* CH2C(O)CCO* → CHC(O)CCO* + H* on Ir(211): harmonic transition-state theory on optB88-vdW//rev-vdW-DF2 (remark: the same calculation in rev-vdW-DF2 missed its lab check on barriers) log10(k_1/s⁻¹), forward step, T = 200 °C 7.8, log10(k_1/s⁻¹), forward step, T = 300 °C 8.9, log10(k_1/s⁻¹), forward step, T = 400 °C 9.6, log10(k_rev/s⁻¹) at 300 °C, per site at unit coverages 6.9
* one tungsten atom incorporated on the nickel sublattice of NiAl at 0.2 Å below the Al/Ni-terminated (110) face: r²SCAN+rVV10 on rescaled rev-vdW-DF2 geometries (remark: the same calculation in rev-vdW-DF2 missed its lab check on pure metals) substitution energy ΔE_sub (W source: solid W, Ni sink: bulk ferromagnetic Ni) 2.60 eV, ΔE_seg (this site minus the equivalent site at 4.2 Å depth) 0.01 eV
* gaseous CH3CH2CH3, 10 Pa in 100 Pa of N2: unimolecular rate theory on r²SCAN-D4//PBE0-D3(BJ) (remark: the same calculation in ωB97M-V missed its lab check on main-group rates) upper bound on the total one-step unimolecular decomposition rate constant, as log10(k/s⁻¹), at 100 °C -27.3, upper bound on the total one-step unimolecular decomposition rate constant, as log10(k/s⁻¹), at 200 °C -17.5, upper bound on the total one-step unimolecular decomposition rate constant, as log10(k/s⁻¹), at 300 °C -11.2, upper bound on the total one-step unimolecular decomposition rate constant, as log10(k/s⁻¹), at 400 °C -6.9, temperature for an upper-limit total one-step unimolecular decomposition rate of 0.01 s⁻¹ 585 °C
* abstraction reaction ZnCl2 + SiH3 → ZnCl + SiH3Cl in the gas phase: ωB97X-D3(BJ) entropy of the doublet transition state relative to the separated reactants at 298 K and 1 bar -122.3 J/(mol K), ΔZPE‡ (doublet, relative to separated reactants) 7.7 kJ/mol
* SiOCH model surface of methylated a-SiO2 (2.8 Si-CH3/nm², 1.4 OH/nm²), reaction [C2H3O2]* + Ru(chd)(CO)3 → [C2H3O2]Ru(chd)(CO)2* + CO (Ru(chd)(CO)3 = tricarbonyl(1,3-cyclohexadiene)ruthenium) at a full inhibitor layer of acetic acid (bound by AcOH + OH* → C2H3O2* + H2O; 0.7 per nm²), 1.45 nm² periodic slab model: r²SCAN+rVV10 (remark: an unconfirmed saddle; one patch of a glass that a learned potential made; the slab may have a lower form) net Bader charge of the reacting O atom at the TS -1.23 e, net Bader charge of the reacting Ru atom at the TS 0.82 e, net Bader charge of the reacting C atom at the TS 1.15 e
* MoF6* → MoF5* + F* on Mo(110): r²SCAN+rVV10//rev-vdW-DF2 (remark: this method puts whole depositions too far uphill; an adsorbed state has a lower form, perhaps behind a barrier) reaction energy E_rxn, non-interacting separate adsorbates -1.93 eV
* copper dialuminide in I4/mcm, no. 140, vacancy-mediated migration of Rh, occupying the Al lattice site, associated with a missing Al atom: r²SCAN (remark: this method missed its lab check) activation energy for diffusion with a frozen-in vacancy concentration 0.88 eV
* underdense amorphous InGaZnO4 of density 5.53 g/cm³, Zn atom (bonded to 5 O at 1.95 to 2.20 Å), melt-quench model no. 5, without defects: HSE06 on r²SCAN geometries (remark: such values missed their lab check; a learned potential made the glass) ⁶⁷Zn NQCC (C_Q) -23.5 MHz
* breaking of the Si–O bond in the SiO2 model compound Si(OSiH3)F2-OSiH3 by ethanoic acid under aqueous conditions, 3 added explicit waters, c(etchant) = 1 mol/L, along the associative path: ωB97M-V/SMD//B3LYP-D4 (remark: this method missed its lab check; in ωB97M-V/SMD it lies below a neighboring minimum, so is no barrier from that side) first transition-state free energy referenced to the reactants at infinite separation (silicon–oxygen bond formation, 25 °C) 38.8 kJ/mol
* wurtzite GaN in P63mc, S on N's site next to a vacancy of N, charge 0: r²SCAN average Bader charge of 2 N atoms 3.4 Å from the defect center -1.59 e, average Bader charge of 2 Ga atoms 3.4 Å from the defect center 1.54 e, Bader partial charge q on one nitrogen atom lying 4.1 Å from the defect center -1.62 e, Bader partial charge q on one nitrogen atom lying 4.2 Å from the defect center -1.61 e, average Bader charge of 2 N atoms 4.4 Å from the defect center -1.60 e, average Bader charge of 2 N atoms 4.7 Å from the defect center -1.61 e
* amorphous InGaZnO_x (In/Ga/Zn molar ratio 2/1/1), O atom (neighbours Zn at 1.96 Å (which has 4 O), In at 2.19 Å (5 O), In at 2.20 Å (6 O), In at 2.23 Å (6 O); 2.37 Å from the defect) at interstitial H (charge 0; as H on metal; nearest metals Zn at 1.7 Å, In at 2.5 Å, Ga at 2.6 Å, In at 2.7 Å and In at 2.7 Å): LAK on r²SCAN geometries (remark: a learned potential made the glass; this form is never the stable one in HSE06) spin-up minus spin-down s-electron count in the atomic PAW sphere 0.005 electrons, atomic p spin population (PAW sphere) 0.168 electrons
* hydrogenated amorphous silicon nitride (SiN:H) with 20% H (modelled as Si44N62H26), reaction Si-H + HF → Si-F + H2 of one molecule with one Si-H bond, at one 1.47 Å bond picked as typical, with the attacked Si bonded to H at 1.47, N at 1.72, N at 1.75 and N at 1.85 Å, and the leaving H to 1 Si, in the product: r²SCAN+rVV10 (remark: the glass is a bond-switching model) q_Bader(attacked Si) 3.12 e, Bader charge of the molecule-derived F -0.87 e
* splitting of surface-bound Mo(OH) into surface-bound MoO and one hydrogen adatom on the molybdenum/silicon-terminated (110) face of tetragonal MoSi2: optB88-vdW//rev-vdW-DF2 (remark: this method puts whole depositions too far uphill) reaction energy E_rxn, non-interacting separate adsorbates 0.06 eV
* wz-Al0.75Sc0.25N:Ca,Hf with 4.17% Ca and 4.17% Hf as percentages of all cation sites, cell and ions relaxed to zero stress, one Al32Sc12Hf2Ca2N48 SQS cell, single ferroelectric domain: r²SCAN (remark: not checked against measurements) e33 piezoelectric coefficient 2.22 C m⁻², e31 piezoelectric coefficient -0.68 C m⁻², e15 piezoelectric coefficient -0.29 C m⁻², e31,f -1.91 C m⁻²
* fcc Cu Σ9 (221)[1-10] symmetrical tilt grain boundary with Al impurity, on a Cu site at a distance of 0.5 Å from the grain boundary plane, 1 solute atom per 0.77 nm² of boundary: r²SCAN (remark: this method missed its lab check) segregation energy relative to a substitutional site in bulk Cu (negative = favorable segregation) 0.08 eV
* zincblende carborundum, Ge-for-C substitution (GeC), neutral charge state: r²SCAN + T-matrix (remark: not checked against measurements) phonon frequency at the scattering resonance 5.3 THz